Task: estimate the HSE06, as a correction to r²SCAN result for SrAlTaO₅(100) in C2/c (against: GaN) (remark: about 0.5 eV less on a face of like energy).
Answer: ionization energy (HSE06) 7.66 eV and electron affinity (EA) from the HSE06 hybrid functional 2.10 eV